vanadium cobalt germanide VCoGe (P6<sub>3</sub>/mmc), (0001) in-plane biaxial strain of -2.4%; LDA (remark: without LO-TO splitting); top optical phonon 341 cm⁻¹